Crystal  Space group  Theory  Result
tetragonal MnCoAl  P42/mnm  r2SCAN  mass density 6.19 g cm⁻³; energy relative to competing phases 44 meV per atom; energy of cohesion 4.20 eV per atom; total DOS at the Fermi energy 0.35 per eV per atom
Zn2AsN3  Cmc21  r2SCAN  formation enthalpy -0.10 eV per atom
rhombohedral perovskite BiAlO3  -  HSE06  computed bandgap 4.14 eV
cubic Hg4PoTe3  P-43m  r²SCAN+rVV10  B0 32 GPa
orthorhombic Li4O(O2)  Fddd  r2SCAN  mass density 2.17 g cm⁻³; energy relative to competing phases 55 meV per atom; energy of cohesion 3.79 eV per atom
FeNi2Al3  P-3m1  r2SCAN  formation enthalpy -0.52 eV per atom
NbSeO4  P1  r²SCAN+rVV10  mass density 4.24 g cm⁻³; energy relative to competing phases 48 meV per atom; energy of cohesion 5.43 eV per atom
trigonal InSnBSe5  P3  r²SCAN+rVV10  mass density 5.56 g cm⁻³; energy relative to competing phases 44 meV per atom; energy of cohesion 3.63 eV per atom